Calculated properties

compound & space group & functional & formation enthalpy [eV atom⁻¹] \\
\hline
CaF$_{7}$HSi & Cm & r2SCAN+rVV10 & -3.35 \\
Y$_{2}$PdAg$_{2}$ intermetallic & I4/mmm & DFT (r2SCAN) & -0.52 \\
AgNbMoO$_{6}$ (silver niobium molybdenum oxide) & P-42$_{1}$m & BEEF-vdW & -1.89 \\
Cs2TeS3 & P21/c & r2SCAN+rVV10 & -0.90 \\
CClFTi$_{2}$ & P3m1 & r2SCAN+rVV10 & -2.03 \\
potassium thioantimonite & R3m & DFT (r2SCAN) & -1.10 \\
As$_{2}$SSn & P2$_{1}$/m & r2SCAN+rVV10 & -0.25 \\
Na2MgP & P4/nmm & DFT (PBEsol) & -0.42 \\
Fe$_{4}$O$_{5}$ (iron oxide) & Cmcm & r2SCAN+U & -1.54 \\
rhombohedral caesium germanium bromide & R3m & r2SCAN+rVV10 & -1.24 \\
Hf2SiO6 & P312 & DFT (r2SCAN) & -3.33 \\
Zr4O2N3F3 & P1 & r2SCAN+D4 & -3.10 \\
PrZn$_{2}$ intermetallic & Imma & DFT (r2SCAN) & -0.40 \\
L12 Rh$_{3}$Ta & - & DFT (LDA) & -0.63 \\
HC(NH2)2SnBr3 & Amm2 & r2SCAN+rVV10 & -0.48 \\
WBeB & P63/mmc & DFT (PBEsol) & -0.31 \\